According to r2SCAN+rVV10 with HSE06 band edges, Se on the Ga site in calcium selenogallate in I422 (growth conditions giving the lowest defect formation energy) (remark: further charges may be stable) has a defect formation energy ΔHD,q (q = +3, EF = EV) of 0.73 eV, a defect formation energy ΔHD,q (q = +2, EF = EV) of 0.75 eV, a defect formation energy ΔHD,q (q = +1, EF = EV) of 0.79 eV, a defect formation energy ΔHD,q (q = 0, EF = EV) of 1.74 eV, a defect formation energy ΔHD,q (q = -1, EF = EV) of 3.18 eV and a defect formation energy ΔHD,q (q = -2, EF = EV) of 5.10 eV.